Simulation summary

Formula, System, Method, Remark, Result
Re6 cluster adsorbed on clean ZrN(100), energetically preferred 3D or upright adsorption geometry, r²SCAN+rVV10, the program warned about an electronic state, shortest Re-Re distance within the cluster 2.35 Å; shortest distance to a surface N atom 2.05 Å; net Bader charge on the cluster -1.27 e; net Hirshfeld spin moment on the cluster 0.8 μB; adhesion energy against the free cluster frozen in this shape (positive if bound) 14.19 eV
rhenium cluster (n = 6) on a monolayer MoSe₂ support, energetically preferred 3D or upright adsorption geometry, r²SCAN+rVV10, -, shortest Re-Re distance within the cluster 2.43 Å; shortest distance to a surface Se atom 2.48 Å; net Bader charge on the cluster 1.02 e; net Hirshfeld spin moment on the cluster 1.9 μB; adhesion energy against the free cluster frozen in this shape (positive if bound) 4.80 eV
Re3/Ir(111), "lowest-energy 2D structure, lying flat", r²SCAN+rVV10, -, shortest Re-Re distance within the cluster 2.44 Å; shortest distance to a surface Ir atom 2.50 Å; net Bader charge on the cluster 1.05 e; net Hirshfeld spin moment on the cluster 0.6 μB; adhesion energy against the free cluster frozen in this shape (positive if bound) 13.00 eV
a 4-atom Re cluster on Mo(110), lowest flat-lying form, r²SCAN+rVV10, -, shortest Re-Re distance within the cluster 2.47 Å; shortest distance to a surface Mo atom 2.47 Å; net Bader charge on the cluster -1.37 e; net Hirshfeld spin moment on the cluster 0.0 μB; adhesion energy against the free cluster frozen in this shape (positive if bound) 17.07 eV
rhenium cluster (n = 6) on a monolayer MoS₂ support, energetically preferred 3D or upright adsorption geometry, r²SCAN+rVV10, -, shortest Re-Re distance within the cluster 2.44 Å; shortest distance to a surface S atom 2.30 Å; net Bader charge on the cluster 1.46 e; net Hirshfeld spin moment on the cluster 2.4 μB; adhesion energy against the free cluster frozen in this shape (positive if bound) 5.90 eV
"a 3-atom Re cluster on hydroxylated α-Al2O3(0001), with 15.3 bridging OH per nm²", lowest flat-lying form, r²SCAN+rVV10, may include a change of the surface itself; the flat form isn't level, shortest Re-Re distance within the cluster 2.19 Å; shortest distance to a surface O atom 2.25 Å; net Bader charge on the cluster 0.09 e; net Hirshfeld spin moment on the cluster 2.9 μB; adhesion energy against the free cluster frozen in this shape (positive if bound) 1.99 eV
a 3-atom Re cluster on Pt(111), lowest heaped or upright form, r²SCAN+rVV10, -, shortest Re-Re distance within the cluster 2.29 Å; shortest distance to a surface Pt atom 2.40 Å; net Bader charge on the cluster 1.20 e; net Hirshfeld spin moment on the cluster 0.1 μB; adhesion energy against the free cluster frozen in this shape (positive if bound) 10.12 eV
"Re_2 cluster on the bare CoSi₂(111) surface, Si-Co-Si trilayer termination", energetically preferred 3D or upright adsorption geometry, r²SCAN+rVV10, -, shortest Re-Re distance within the cluster 2.27 Å; shortest distance to a surface Si atom 2.41 Å; net Bader charge on the cluster -0.04 e; net Hirshfeld spin moment on the cluster 3.0 μB; adhesion energy against the free cluster frozen in this shape (positive if bound) 8.49 eV
a 4-atom Re cluster on bare GaAs(110), lowest flat-lying form, r²SCAN+rVV10, may include a change of the surface itself; the flat form isn't level, shortest Re-Re distance within the cluster 2.32 Å; shortest distance to a surface Ga atom 2.52 Å; net Bader charge on the cluster 0.78 e; net Hirshfeld spin moment on the cluster 0.0 μB; adhesion energy against the free cluster frozen in this shape (positive if bound) 10.69 eV
Re6 cluster adsorbed on clean MgO(100), "lowest-energy 2D structure, lying flat", r²SCAN+rVV10, -, shortest Re-Re distance within the cluster 2.31 Å; shortest distance to a surface O atom 2.05 Å; net Bader charge on the cluster -0.75 e; net Hirshfeld spin moment on the cluster 0.1 μB; adhesion energy against the free cluster frozen in this shape (positive if bound) 6.65 eV
Re3/Cu(100), "lowest-energy 2D structure, lying flat", r²SCAN+rVV10, -, shortest Re-Re distance within the cluster 2.28 Å; shortest distance to a surface Cu atom 2.49 Å; net Bader charge on the cluster 0.10 e; net Hirshfeld spin moment on the cluster 2.5 μB; adhesion energy against the free cluster frozen in this shape (positive if bound) 8.90 eV